First-principles data

amorphous In-Ga mixed oxide with a molar In-to-Ga ratio of 1:5, O atom (bonded to 3 Ga; 3.83 Å from the defect) at an O vacancy (charge +2; the missing O was bonded to 1 In and 2 Ga; nearest metals Ga at 1.9 Å, In at 2.2 Å, Ga at 2.3 Å, Ga at 3.2 Å and Ga at 3.3 Å) by r²SCAN (remark: such values missed their lab check; a learned potential made the glass) -> ¹⁷O C_Q 6.66 MHz, EFG asymmetry parameter η 0.23
aqueous oxidation of the Si-Si bond of Si(OH)3-SiH2BH3⁻ (a cluster model of boron-doped silicon) by peracetic acid, 3 additional explicit water molecules, 1 M etchant, single-step oxidation, alternative to the lowest pathway found by ωB97M-V/SMD//B3LYP-D4 (remark: this method missed its lab check) -> ΔG‡ at 25 °C (maximum rise in G from the reactants or any prior minimum) 95.4 kJ/mol
β-N4Si3, B–Si complex (BSi–SiN), N site, CN = 3 (Si), d_avg = 1.74 Å, M = 1 μB (q = -1), 0 μB (q = -2), metastable at q = -1 by HISS (remark: one charge is never the lowest (negative U); the same atoms are lower as another defect; such values missed their lab check) -> luminescence band width at 0 K for capture of an electron by the defect with charge -1 0.51 eV, emission linewidth at 0 K for hole capture by the -2 charge state 0.53 eV
Ru(C6H6)(chd) adsorbed on Al-terminated RuAl(100) precovered with 1.9 CH3CH(CH2)CH3 per nm², 1.61 nm² cell, chd: 1,3-cyclohexadiene by rev-vdW-DF2 (remark: this method missed its lab check on clean surfaces; it binds differently on the clean surface) -> adsorption energy difference from the bare surface (positive if weaker) -0.15 eV
reaction Ir(MeCp)* + H* → Ir* + MeCpH* on Ir(100), MeCpH: 1-methylcyclopentadiene by r²SCAN+rVV10//rev-vdW-DF2 (remark: this method puts whole depositions too far uphill) -> surface reaction energy ΔE, each adsorbate in its own cell 0.81 eV
w-AlN, Sc–vacancy complex (ScAl–VAl), charge 0, spin 3/2, about Cs symmetry, nucleus: Sc with 4 N at 2.00 to 2.11 Å, part of the defect, 4.44 Å from the atom with the most spin by PBEsol on HSE06 geometries -> Voronoi spin population of the atom 0.005 electrons
hydroxylated monoclinic HfO2(001), with 7.6 bridging OH per nm², reaction O-H* + O-Sn(NMe2)3* → (O)2Sn(NMe2)2* + HNMe2 (later ligand exchange; following O-H* + Sn(NMe2)4 → O-Sn(NMe2)3* + HNMe2; the grafted Sn is bonded to two O and one OH of the surface), 1.06 nm² cell by r²SCAN+rVV10 -> ΔZPE of the activation barrier -0.08 eV, zero-point correction to the reaction energy to the separated products 0.00 eV
[TeO2(C2H4NO2)2(OH)]⁻(aq), distorted octahedral, singlet, ligand bound by 2 amine N and 1 carboxyl O; ligand, in any protonation state: glycinate by ωB97M-V/SMD//B3LYP-D4 with no outer waters -> E(HOMO) -9.993 eV, E(LUMO) (may correspond to a diffuse state) -0.761 eV, continuum solvation energy -358.6 kJ/mol, dipole moment relative to the centre of mass 10.62 D
CdTe (F-43m), interstitial H at the core of the 30° Shockley partial dislocation with Cd core atoms, Burgers vector 1/6⟨112⟩, line along ⟨110⟩, glide plane (111), core structure: glide set, unreconstructed, one defect per 18.5 Å of line by HSE06 on r²SCAN geometries (remark: not checked against measurements; includes the potential of a charged line, which depends on the cell) -> Fermi level above the bulk VBM at which the defect at the core changes between charge states +1 and -1 0.45 eV
clean Cu2O(111) surface, ordered monolayer of the carboxylic acid C7HF5O2 (R-COOH → RCOO* + H*, R = pentafluorophenyl, H* on a surface anion), packing density 2.15 molecules/nm², 2 per supercell by BEEF-vdW on rev-vdW-DF2 geometries (remark: this kind of calculation missed its lab check; such changes were mostly too negative; a non-stoichiometric surface may be more stable; protons moved, so the layer isn't quite the equation's product; includes a rearrangement of the surface) -> change in work function after coating, taken as the vacuum-level step with band bending neglected 0.24 eV
TiCpCl3 adsorbed on Si/Ti-terminated C54-TiSi2(131) (axes a < b < c) by RPBE//rev-vdW-DF2 (remark: the same calculation in rev-vdW-DF2 missed its lab check; some starts fell apart, so it may be short-lived) -> chemisorption or physisorption energy (negative if bound) -0.94 eV, ΔE_form (ref. Ti(s), CH4(g), HCl(g), H2(g)) 1.16 eV
the reaction Al(N(CH3)2)2Cl* → Al(N(CH3)2)2* + Cl* on Al/Cu-terminated θ-CuAl2(101) by optB88-vdW//rev-vdW-DF2 (remark: the same calculation in rev-vdW-DF2 missed its lab check) -> activation barrier relative to the adsorbed reactant 0.64 eV, saddle-point energy with respect to the gaseous reactant -1.91 eV
(101)-oriented α-cristobalite SiO2 with 2.4 O–TMS and 2.4 OH surface groups per 100 Å², band of the antisymmetric deformation of CH3 bonded to Si (6 modes per cell) at the reacting site before the step O-H* + HfCl4 → O-HfCl3* + HCl, cell covering 1.6 square nanometres by PBEsol (remark: not checked against measurements; one of several forms of this termination; rough, from few k-points) -> IR intensity per cell summed over both in-plane directions 27 km/mol
H-terminated Ge(111), reaction GaCH3(g) + H* → GaH(CH3)* (insertion in a surface bond) at a surface Ge atom, cell cross-section 1.25 nm² parallel to the surface by HSE06-D3(BJ)//r²SCAN+rVV10 with a ωB97M-V cluster correction (remark: not checked against measurements) -> reactant adsorption energy (negative if bound) -0.37 eV, reaction energy ΔE, separated reactants → product -1.36 eV
the gas-phase ligand exchange WHCl5 + SiH4 → WH2Cl4 + SiH3Cl by ωB97X-D3(BJ) -> length of the newly formed W–H bond in the first product 1.66 Å, first-product Mayer bond order for the newly created W–H bond 0.90, Hirshfeld partial charge on the W atom of the first product 0.48 e, length of the newly formed Si–Cl bond in the second product 2.05 Å, Mayer bond order between the newly bonded Si and Cl atoms in the second product 1.13, Hirshfeld charge at the Si center of the second product 0.34 e
ZB AsGa, Sn substitutional on As (SnAs), charge state +1, 2 unpaired electrons, free-carrier scattering neglected, defect concentration 1 × 10²⁰ cm⁻³, T = 300 K, RTA by r²SCAN + T-matrix and Boltzmann transport (remark: this method missed its lab check on dopants that give free carriers; the defect's scattering is probably a little low; leaves out scattering by the defect's spin or reorientation; rough, as its electronic state depends on the k-points; sensitive to a small gap between the defect's levels) -> phonon frequency at 50% cumulative lattice thermal conductivity 1.4 THz, MFP at the 50% point of the phonon thermal conductivity accumulation function 190 nm
wurtzite GaN co-doped with Sr (8.33% of cation sites) and Hf (8.33% of cation sites), fully relaxed, single Ga40Sr4Hf4N48 SQS, single domain by r²SCAN (remark: not checked against measurements) -> piezoelectric coefficient e33 0.85 C/m2, piezoelectric coefficient e31 -0.39 C/m2, piezoelectric coefficient e15 -0.30 C/m2, piezoelectric stress constant e31,f of a clamped thin film -0.69 C/m2
zinc-blende GaP (F-43m), Si–vacancy complex (SiGa–VGa), charge +1, spin 3/2, about Cs symmetry, nucleus: P with 4 Ga at 2.36 to 2.37 Å, 3.79 Å from the atom with the most spin, mean of 2 alike by DD-PBE0 on HSE06 geometries (remark: the ground state is unsure) -> Voronoi spin population of the atom 0.051 electrons
the aqueous oxidation of the Ge-Si bond of Ge(SiH3)3-SiH3 (a cluster model of SiGe) by H2O2 with NH3, 3 further explicit waters, etchant at 1 mol/L, its parts already together, multistep oxidation by LC-ωPBE-D3(BJ)/SMD//B3LYP-D4 (remark: this method missed its lab check; the change with temperature is unreliable; ωB97M-V's barriers for Ge and SiGe are far above those from measured etch rates) -> base-10 logarithm of the per-bond Eyring rate in s⁻¹ at 80 °C and a pre-associated etchant concentration of 1 mol L⁻¹ -3.8
c-BN, C–vacancy complex (CN–VN), charge -1, spin 1/2, about Cs symmetry, nucleus: B with 4 N at 1.55 to 1.56 Å, 2.52 Å from the atom with the most spin, mean of 2 alike by r²SCAN on HSE06 geometries (remark: in a test radical the isotropic part was over 25% off the all-electron value) -> ¹¹B Fermi contact term A_iso 12.4 MHz, dipolar hyperfine coupling T of ¹¹B (A∥ = a_iso + 2T) 1.31 MHz
glassy CaMgSi2O6, one triplet O2 molecule, lowest-energy solute site in one amorphous cell, centred 2.24 Å from the nearest atom of the solute-free host, minimum solute–host separation r(O–O) = 2.48 Å by r²SCAN on r²SCAN+rVV10 geometries (remark: not checked against measurements; a learned potential made the glass; the search can miss sites where the gas takes an electron or reacts) -> ΔE_sol (free gas → dissolved state, negative if exothermic) 0.52 eV
rutile GeO2, Hg substitutional on Ge (HgGe), charge -1, spin 1/2, about D2h symmetry, nucleus: Hg with 6 O at 2.09 to 2.15 Å, part of the defect and with the most spin by r²SCAN on HSE06 geometries -> Voronoi spin population of the atom 0.297 electrons
gaseous Hf(CH3C(O)O)Cl3 by ωB97X-D3(BJ) -> dipole moment μ 4.79 D
corundum (Al2O3), Ru interstitial (Ru_i), charge +1, spin 1/2, about Ci symmetry, nucleus: Al with 6 O at 1.82 to 1.99 Å, 3.73 Å from the atom with the most spin, mean of 2 alike by PBEsol on HSE06 geometries -> ²⁷Al C_Q -5.39 MHz, Voronoi spin population of the atom 0.005 electrons